At the HSE06 hybrid DFT level, the (11-20) surface of KLi2LuSb2 (P-3m1) (6.9 Å film) shows a calculated E_gap of 1.5 eV.

According to GGA-PBEsol, the (110) tetragonal RuPt₅Pd₄ surface (P4/mmm) (7.7 Å thick layer) has a surface energy σ of 2.3 J m⁻².

At the MACE-MPA-0 (machine-learned potential) level, a neutral nitrogen monovacancy (next to 6 Ti) in triclinic Ti₅Hf₂C₂N₅ (P1̄) (28 atoms per supercell, pure elements as reference) shows a formation energy E_f of 3.3 eV.

At the DFT-LDA level, Mn2SCl2 (C2/m) shows a calculated widest band gap in the vicinity of the Fermi level of 1.501 eV and a calculated energy gap between occupied and unoccupied states of 1.501 eV.

At the N12-SX level, the (100) tetragonal ordered In₀.₈Al₀.₂As surface (I4̄) (9.5 Å thick layer) shows an electron affinity of 3.3 eV.

According to BEEF-vdW, hydrogen on the oxygen site in scheelite-type yttrium vanadate (I4₁/a) (12.5% H doping) has a net spin magnetic moment per cell of 1 μ_B and a highest spin magnetic moment among all atomic sites of 0.894 μ_B.

At the r2SCAN meta-GGA level, monoclinic RbCaVI₄Cl₂ (C2) shows a calculated density of 3.497 g/cm3, an average nearest-neighbor distance ⟨dNN⟩ of 2.716 angstrom, a unit cell dimension a of 7.051 angstrom, a lattice parameter b of 13.01 angstrom, a unit-cell parameter c of 7.868 angstrom and a lattice angle β of the conventional cell of 96.75 deg.

At the r2SCAN meta-GGA level, tetragonal SrCuCrAs₂ (I4̄m2) shows a total magnetic moment per atom of 0.6 μB per atom.

At the GAM level, the (010) monoclinic Mn₂TiS₄ surface (Cm) (8.0 Å thick layer) shows a total magnetic moment per atom of 1.0 μB per atom.

At the DFT-LDA level, a thin film exposing the (100) face of MgLa₂Ga₂ (slab thickness of about 8 Å, surface indexed in the ordered cell) shows a workfunction of 3.1 eV.

At the GGA-PBEsol level, the (100) monoclinic RuCoNi surface (C2/m) (10.5 Å thick layer) shows a total magnetic moment per atom of 0.5 μB per atom.

According to MACE-MPA-0 (machine-learned potential), a neutral titanium monovacancy (next to 1 Pd, 4 Rh and 9 Ti) in tetragonal Ti₄RhPd (P4/mmm) (54 atoms per supercell, pure elements as reference) has a formation energy E_f of 2.9 eV.

According to MACE-MPA-0 (machine-learned potential), the (100) orthorhombic Pt₂PdB surface (Cmcm) (6.7 Å thick layer) has a surface energy σ of 1.5 J m⁻².

At the r²SCAN+D3(BJ)-ATM+SOC level, Ir substituting for Zn (site 1 of 3) in alpha-Zn3P2 (P42/nmc) (1 in 24) shows an energy of substitution of 1.3 eV.

At the HISS level, the (101̄0) hexagonal Y₃Rh₂Au₃ surface (P6̄2m) (18.5 Å thick layer) (remark: doubtful: it includes the strain energy of another functional's geometry) shows a surface energy σ of 1.5 J m⁻².

At the r2SCAN meta-GGA level, a neutral tantalum monovacancy in tetragonal TaW₆Al (P4/mmm) (32 atoms per supercell, pure elements as reference) shows a formation energy E_f of 4.0 eV.

At the LDA (VWN) level, cubic WFe₃ (Pm3̄m) shows a total magnetic moment per atom of 0.3 μB per atom.

At the r2SCAN meta-GGA level, a neutral magnesium monovacancy (site 2 of 3) in monoclinic Mg₃S₂Se (Cc) (72 atoms/cell) shows a net spin magnetic moment per cell of 2 μ_B and a highest spin magnetic moment among all atomic sites of 0.508 μ_B.

At the r²SCAN+rVV10 level, the (110) tetragonal Pd₄NiAl₅ surface (P4/mmm) (6.3 Å thick layer) shows a workfunction of 4.9 eV.

According to GGA-PBEsol, tetragonal BaGaAl (P4/nmm) has a formation energy of -0.4 eV atom⁻¹.

According to r2SCAN meta-GGA, orthorhombic FeRu₂Sn₃ (Imma) (remark: doubtful: it includes the strain energy of another functional's geometry) has a mixing enthalpy with respect to P6/mmm FeSn and P6/mmm RuSn of -133.0 meV per atom.

According to HSE06 hybrid DFT, Ba6Mg5Ag (Cmmm) (remark: doubtful: it includes the strain energy of another functional's geometry) has a formation energy of -0.1 eV atom⁻¹.

At the GGA-PBEsol level, rhombohedral Ta₅Nb₂Ni₆ (R3̄m) (remark: without LO-TO splitting) shows a highest phonon wavenumber at q = 0 (without LO–TO splitting) of 338 cm^-1.

According to HSE06 hybrid DFT, the (100) tetragonal AgCd₂GaSe₄ surface (I4̄2m) (6.0 Å thick layer) has an electron affinity of 4.2 eV.